DFT results

Q: What does r2SCANh give for Ca2Nd2Cu3O8 (I4/mmm) (remark: 4f levels left out)?
A: The calculated bandgap energy is 1.75 eV.